We ran r²SCAN+rVV10 on RhIrBr6 (space group C2, No. 5) and found that its density of states effective mass of holes is 2.0 m_0, its effective density of states in the valence band at 300 K is 7.1e+19 cm⁻³ and its energy offset between the first and second valence bands is 0.18 eV. When YCuIn2 (space group I4/mmm, No. 139) is calculated with DFT (r2SCAN), the worst-axis resistivity scaling figure of merit ρ0 × λ is 33.0 ×10⁻¹⁶ Ω m². We ran DFT (r2SCAN) on Mg4AuGa (space group P4/mmm, No. 123) and found that its density of states at the Fermi energy is 0.46 per eV per atom. We ran DFT (r2SCAN) on CoGaSn2Te (space group P4/mmm, No. 123) and found that its volume is 23.0 Å3/atom. We ran r²SCAN+U+rVV10 on FeThBr6 (space group C2/c, No. 15) and found that its electron effective mass is 23.00 m_0. We ran r²SCAN+rVV10 on C10H8N2OS2 (space group P-1) and found that its energy offset between the first and second valence bands is 0.00 eV. We ran r²SCAN+rVV10 on CsPO2S (space group P-1, No. 2) and found that its B0 is 19 GPa. When Sr4MgIn2 (space group R-3m) is calculated with DFT (r2SCAN), the spectral position of the reflectivity minimum is 660 nm and the R_min at the reflectivity dip is 46 %. We ran DFT (r2SCAN) on TiV2Ir5 (space group Pbam) and found that its DOS at EF with SOC is 0.71 per eV per atom and its cohesion energy calculated with SO coupling is 6.34 eV per atom. We ran r²SCAN+rVV10 shifted to the HSE06 gap on RbScGeSe3 (space group P2_1/m, No. 11) and found that its refractive index for 589 nm light polarised at an angle of 31° to the a-axis is 2.63, its refractive index (589 nm, 53° from c) is 2.94 and its nb(589 nm) is 4.40. When CoPt5Cu4 (space group P4/mmm, No. 123) is calculated with DFT (r2SCAN), the average interband ε₂ between 800 and 2500 nm is 46. When Fe2Si (space group P-3m1, No. 164) is calculated with DFT (r2SCAN), the EFG Vzz (Si) is 0.79 ×10²¹ V/m² and the silicon electric field gradient (EFG) asymmetry parameter is 0.00.